Simulation summary

1. Sn₂OH₂ (C2/m, No. 12): rev-vdW-DF2 theoretical bandgap 0.36 eV
2. 2H-WTe₂: GW (G₀W₀@LDA) theoretical bandgap 1.13 eV; vs lab value: WTe2 (1T', 6-layer polytype): band gap = 0.06 eV (quantum spin Hall monolayer on bilayer graphene/6H-SiC, scanning tunneling spectroscopy)
3. 51R-SiC (R3m): revPBE+D3(BJ) theoretical bandgap 2.03 eV; vs lab value: SiC (6H, P63mc): band gap = 3.03 eV (0 K, indirect)
4. ScAlGaN3 (P3m1): GW (G₀W₀@PBE) theoretical bandgap 2.61 eV
5. Al₃BSb₄ (R3m, No. 160): SCAN theoretical bandgap 0.00 eV
6. ordered Ga₀.₅Al₀.₅As (P3m1, No. 156): HSE06@PBE theoretical bandgap 1.49 eV
7. Cd₆S₅Se (P4̄m2, No. 115): HSE06+D3(BJ) theoretical bandgap 2.00 eV
8. ilmenite KSbO₃: PBE0@PBE theoretical bandgap 4.94 eV